We ran LAK on r2SCAN geometries on a Zn atom (bonded to 4 O; to 3 O without the defect; 3.88 Å from the defect) at an O vacancy holding one H (charge +1; as H on metal; the missing O was bonded to 4 Zn; nearest metals Zn at 2.0 Å, Zn at 2.0 Å, Zn at 2.0 Å, Zn at 3.0 Å and Zn at 3.4 Å) in amorphous In-Ga-Zn-O (In:Ga:Zn = 1:1:4) (remark: such values missed their lab check; a learned potential made the glass) and found that its quadrupole coupling C_Q of ⁶⁷Zn is 34.5 MHz.
When the reaction N-H* + SiPh(OMe)3 → N-SiPh(OMe)2* + MeOH (SiPh(OMe)3 = trimethoxy(phenyl)silane) on amorphous Si3N4 with surface densities of 4.3 NH2 and 4.3 NH per nm² (1.16 nm² surface unit cell, gas-phase pressure of 10 Pa) is calculated with transition-state theory on optB88-vdW//r2SCAN+rVV10 (remark: r2SCAN+rVV10 missed its lab check on sticking probabilities; its edge-sharing tetrahedra may be unusually reactive; one patch of a glass that a learned potential made; the adsorbed and transition states count from slightly different forms of the surface; the slab has a lower form), the log10 of the net rate per site in s⁻¹, ignoring competing reactions (150 °C) is -5.5, the log10 of the net rate per site in s⁻¹, ignoring competing reactions (250 °C) is -5.2, the log10 of the net rate per site in s⁻¹, ignoring competing reactions (350 °C) is -4.9 and the log10 of the net rate per site in s⁻¹, ignoring competing reactions (450 °C) is -4.7.
We ran r2SCAN meta-GGA on a symmetric Σ7 (321)[-111] tilt grain boundary in RuAl (CsCl structure) decorated with Al on Ru sites (solute coverage of 3.0 nm⁻²) and found that its shortest Al-Al distance is 2.56 Å, its shortest Al-Ru distance is 2.59 Å, its Bader charge of the Al solute is 1.28 e and its expansion normal to the boundary, relative to the clean one is 0.06 Å.
When BH3-adsorbed α-cristobalite SiO2 (101) surface, 4.9 single silanol groups/nm² (molecular adsorption, coverage 0.61 nm⁻²) is calculated with rev-vdW-DF2//r2SCAN+rVV10 (remark: the same calculation in r2SCAN+rVV10 missed its lab check), the adsorption energy (against half a free B2H6 molecule) is 0.14 eV.
We ran r2SCAN+rVV10 on MoCl5 adsorbed on a full inhibitor layer of butylphosphonic acid (bound by BuPO3H2 + OH* → PC4H10O3* + H2O; 3.3 per nm²) on amorphous HfO2 with 6.7×10¹⁴ OH/cm² (cell footprint 1.19 nm²) (remark: not checked against measurements; one patch of a glass that a learned potential made; the adsorbed precursor has a lower state, perhaps behind a barrier) and found that its molecular adsorption energy (negative if bound) is -0.57 eV.
We ran r2SCAN on r2SCAN+rVV10 geometries on 180° domain wall on (100) in ferroelectric orthorhombic Pca2_1 HfO2 with Ti substituted for Hf at the wall (same tetragonal distortion in both domains, no polar-layer offset, q = 0, defect at nonpolar parent coordinates (0, 0, 0), 51 Å² of DW per defect, DW motion without O leaving its cation tetrahedron) (remark: not checked against measurements; the fixed cell favours places midway through a step; depends on the cell's width) and found that its barrier for the wall to step through the defect (easier direction) is 0.320 eV, its barrier for the wall to step through the defect (harder direction) is 0.320 eV, its highest overall climb for the wall to pass the defect (easier direction) is 0.432 eV and its highest overall climb for the wall to pass the defect (harder direction) is 0.434 eV.
We ran HSE06 (relaxed in HSE06) + transition-state theory with r2SCAN prefactors on interstitial H in amorphous InGaZnO4 (168-atom sample no. 8) (remark: a learned potential made the glass; the activation energy is too high, to judge by measurements; corrected for the glass's own relaxation) and found that its activation energy of the defect's diffusivity (charge +1, 100 to 400 °C) is 1.28 eV and its log10 of the diffusivity's Arrhenius prefactor in cm²/s (charge +1, 100 to 400 °C) is -2.0.
We ran LAK on r2SCAN geometries on an O atom (neighbours In at 2.09 Å (which has 5 O), In at 2.18 Å (5 O), In at 2.27 Å (5 O), In at 2.41 Å (5 O); 2.61 Å from the defect) at an O vacancy (charge 0; the missing O was bonded to 2 In and 1 Ga; nearest metals In at 1.6 Å, In at 1.8 Å, Ga at 2.8 Å, In at 3.2 Å and In at 3.9 Å) in amorphous In-Ga-Zn-O (In:Ga:Zn = 4:1:1) (remark: such values missed their lab check; a learned potential made the glass; includes a lasting rearrangement of the glass) and found that its quadrupole coupling C_Q of ¹⁷O is 2.37 MHz and its field-gradient asymmetry η is 0.83.
We ran DFT (PBEsol) on polar orthorhombic (Pca21) HfO2 with Mg on 6.25% of the cation sites and compensating vacancies on 3.12% of the O sites ((001) film, 0% biaxial strain, Hf30Mg2O62 SQS cell, single domain, axis 1 = long axis, axis 3 ∥ P (fluorite reference)) (remark: not checked against measurements) and found that its elastic constant C44 is 75 GPa, its elastic constant C55 is 78 GPa and its elastic constant C66 is 105 GPa.
When one Xe atom in a-C:H network whose H atomic fraction is 36% (represented by C96H54) (at one cell's bottleneck, in a ring of 15 C atoms, centred 0.39 Å from the nearest atom of the undisturbed glass, closest contact Xe to C 2.04 Å, at the transition state) is calculated with r2SCAN+rVV10 (remark: the glass is a bond-switching model; the gas is partly an ion, which semilocal DFT favours), the harmonic wavenumber of the guest with the glass held still (highest mode) is 260 cm-1 and the harmonic wavenumber of the guest with the glass held still (2nd highest mode) is 150 cm-1.
We ran ωB97X-D3(BJ) on gaseous AuCl(C2H4) (name: chloro(ethylene)gold) and found that its Hirshfeld charge on the Au atom is 0.30 e, its Hirshfeld charge on the Cl atom is -0.37 e and its Hirshfeld charge on the ethylene ligand is 0.07 e.
When a substrate-free GeO2 film (tetragonal rutile, P42/mnm) with (100) orientation and 2 layers of cations (clean surface) is calculated with LDA on r2SCAN+rVV10 geometries (remark: not checked against measurements; the film left that phase as it relaxed, and what it became depends on the search), the excess energy per surface area (mean of both faces, relative to the crystal) is 0.989 J/m², the energy relative to the bulk rutile (P42/mnm) phase is 781.7 meV per cation and the magnitude of the difference between its faces' vacuum levels is 0.00 eV.
When the gas-phase reaction SnH3F → SnH2 + HF is calculated with PBE0-D3(BJ) (remark: not checked against measurements), the activation enthalpy at 298 K (one step) is 202.1 kJ/mol and the activation entropy at 298 K and 1 bar (one step) is 12 J/(mol K).
When *Ta(CH3)3Cl2 → *Ta(CH3)3Cl + *Cl on Al3Ta(110) (Al-terminated) is calculated with optB88-vdW//rev-vdW-DF2 (remark: the same calculation in rev-vdW-DF2 missed its lab check; an adsorbed state has a lower form, perhaps behind a barrier), the activation barrier from the adsorbed reactant is 0.23 eV.
When one Ta adatom on free-standing monolayer 1H-MoS2 with a 21.8° pentagon-heptagon tilt boundary containing S-S bonds (adsorption geometry, 120-atom sheet under periodic boundary conditions) is calculated with r2SCAN+rVV10 (remark: the cell has a second, opposite boundary), the highest filled level relative to the vacuum (on the atom's side) is -5.51 eV and the lowest empty level relative to the vacuum (on the atom's side) is -5.44 eV.
We ran r2SCAN+rVV10 on P42/nmc-phase Hf0.5Zr0.5O2 with 12.5% Al and 6.25% Ti cation substitution, compensated by vacancies on 3.12% of the O sites (zero external stress, random alloy modelled by one Hf13Zr13Al4Ti2O62 SQS) and found that its effective coordination number of Al is 4.4, its mean bond length of Al is 1.825 Å, its effective coordination number of Hf is 6.6, its mean bond length of Hf is 2.132 Å, its effective coordination number of Zr is 6.2 and its mean bond length of Zr is 2.125 Å.
We ran r2SCAN+rVV10 on polar orthorhombic (Pca21) ZrO2 with Ba on 3.12% of the cation sites and compensating vacancies on 1.56% of the O sites ((111) film at +3% biaxial strain, one quasi-random Zr31BaO63 cell) and found that its mean Bader charge of Ba is 1.54 e, its mean Bader charge of Zr is 2.69 e and its mean Bader charge of O is -1.35 e.
We ran BEEF-vdW on rescaled rev-vdW-DF2 geometries on substitutional Si at the Zr site 4.3 Å below the surface of Si-terminated ZrSi2(021) (axes c < a < b) (remark: the same calculation in rev-vdW-DF2 missed its lab check on pure metals; reference state: metastable, as a structure with a displaced host atom lies lower) and found that its segregation energy (from the like site 4.6 Å deep, negative if this site is favored) is 0.00 eV.
When Ti at the Σ13 (31-40) symmetric tilt grain boundary about [0001] in hcp Ru (A = 0.83 nm² per solute) is calculated with RPBE (remark: only its sign in r2SCAN was checked against measurements; the host has moments that may be an artifact), the Rice-Wang change in the work of separation per solute atom (negative if embrittling) (solute left where the cleavage finds it) is 0.19 eV.
We ran HSE06 hybrid DFT on adsorbed Au atom (Au_ad) on free-standing monolayer 1T-HfSe2 (remark: such sites, shapes and spins missed their lab check) and found that its net spin moment (charge +1) is 0.0 μB, its distance from the Au atom to its nearest neighbour, Se (charge +1) is 2.38 Å, its height of the Au atom above the sheet's outer atomic plane (charge +1) is 0.62 Å, its Bader charge of the Au atom (charge +1) is -0.10 e, its net spin moment (charge 0) is 1 μB and its distance from the Au atom to its nearest neighbour, Se (charge 0) is 2.51 Å.
We ran detailed balance with unit sticking on optB88-vdW//rev-vdW-DF2 on Hdmap adsorbed on Cu(111) (Hdmap: 1-dimethylamino-2-propanol) (remark: the same calculation in rev-vdW-DF2 missed its lab check on binding energies) and found that its log10 of the desorption rate constant in s⁻¹ (200 °C) is 8.0, its log10 of the desorption rate constant in s⁻¹ (300 °C) is 9.5 and its log10 of the desorption rate constant in s⁻¹ (400 °C) is 10.6.
We ran r2SCAN meta-GGA on cubic AlNi [Pm-3m, #221] ([111] tensile test at a constant confining pressure of 8 GPa, other stresses relaxed, stress and strain measured from the hydrostatically compressed state) and found that its transverse strain (perpendicular to the load and to [1-10], at 1% tensile strain) is -0.2 %, its transverse strain (perpendicular to the load and to [1-10], at 2.5% tensile strain) is -0.5 %, its transverse strain (perpendicular to the load and to [1-10], at 5% tensile strain) is -1.0 %, its transverse strain (perpendicular to the load and to [1-10], at 7.5% tensile strain) is -1.5 %, its transverse strain (perpendicular to the load and to [1-10], at 10% tensile strain) is -2.1 % and its transverse strain (perpendicular to the load and to [1-10], at 12.5% tensile strain) is -2.5 %.
We ran r2SCAN on r2SCAN+rVV10 geometries on a C atom (bonded to 2 O, and to Si of the surface) of intact adsorbed CO2 on clean Si(100)-p(2×2) with buckled dimers (coverage = 0.85/nm2) (remark: less sure, as electrons probably drifted into a level that the hole pulls down) and found that its Bader charge of C (with the core hole, counting its charge) is 0.34 e and its adsorbate's gain of Bader electrons with the core hole (which overstates the charge transfer) is 0.50.
We ran rev-vdW-DF2 on r2SCAN+rVV10 geometries on single W atom on free-standing monolayer 1H-MoTe2 with a single Mo vacancy (remark: not checked against measurements; leaving the opening costs more) and found that its barrier to pass through the sheet from its deepest site is 7.80 eV.
We ran PBEsol + dilute-defect thermodynamics on Si on the Ni site (Si(Ni)) in orthorhombic NiSi [Pnma, #62] (remark: not checked against measurements) and found that its effective formation energy at low temperature (stoichiometric crystal) is 2.46 eV.
When oxygen vacancy in amorphous indium–gallium oxide (In:Ga atomic ratio 3:1) (S8 (180-atom structural model)) is calculated with HSE06 (relaxed in HSE06) (remark: a learned potential made the glass; not checked against measurements; the highest saddle's energy is only estimated; corrected for the glass's own relaxation), the long-range migration barrier from the deepest site (charge +2) is 1.67 eV.
When the reaction Ti(N(CH3)2)2Cl2* → Ti(N(CH3)2)2Cl* + Cl* on N/Ti-terminated TiN(100) is calculated with optB88-vdW//rev-vdW-DF2 (remark: the same calculation in rev-vdW-DF2 missed its lab check), the activation barrier from the adsorbed reactant is 1.12 eV and the energy of the transition state relative to the gas-phase reactant is -2.51 eV.
When the gas-phase reaction AlBr3(C2H4) → AlBr3 + C2H4 is calculated with CCSD(T)//PBE0-D3(BJ), the bond dissociation enthalpy at 298 K is 46.5 kJ/mol.
We ran HSE06-D3(BJ)//r2SCAN+rVV10 on the ligand transfer F* + HI → I* + HF, which hands I to a top Ga atom (originally bonded to 3 F and 2 O) on fluorinated β-Ga2O3(010), with 11.6 F per nm² (1.37 nm² cell) (remark: r2SCAN+rVV10 missed its lab check on barriers; a higher saddle may lie on the way; the saddle covers only a later part of the step; the saddle may be that of another motion; the surface is metastable, as it has a lower form) and found that its activation barrier (from the start of the path) is 0.10 eV and its transition-state energy (relative to the separated reactants) is -0.88 eV.
We ran r2SCAN on HSE06 geometries on the Cl-vacancy pair (Cl(O)–V(O)) in alpha-Al2O3 [R-3c, #167] (charge 0, spin 1/2, about C1 symmetry, nucleus: Cl with 4 Al at 2.17 to 2.33 Å, part of the defect, 2.27 Å from the atom with the most spin) (remark: the isotropic part lacks core polarization; in a test radical the isotropic part was over 25% off the all-electron value) and found that its isotropic ³⁵Cl hyperfine coupling a is 16.6 MHz and its axial ³⁵Cl hyperfine coupling b (A∥ = a + 2b) is 0.98 MHz.
We ran r2SCAN+rVV10 on rescaled rev-vdW-DF2 geometries on stepped Ir(211) with one Ir atom at a depth of 4.6 Å replaced by Si (remark: the same calculation in rev-vdW-DF2 missed its lab check on pure metals) and found that its substitution energy (Si taken from solid Si, Ir returned to solid Ir) is -0.29 eV.
When Si on Ga's site next to interstitial H in wurtzite GaN [P63mc] (charge 0, Cs symmetry, local vibrational mode: the 10th highest of 11, in a phonon gap) is calculated with r2SCAN meta-GGA (remark: its lab check passed, but had no case like this), the isotope shift of the harmonic wavenumber (³⁰Si in place of ²⁸Si at the defect's Si) is -6.2 cm-1.